Ti4S5Te3 (P3m1, #156); HSE06+D3(BJ) (remark: doubtful: it includes the strain energy of another functional's geometry); E_f: -1.2 eV atom⁻¹
SnGe2S6 (C2/c, #15); AM05; E_f: -0.2 eV atom⁻¹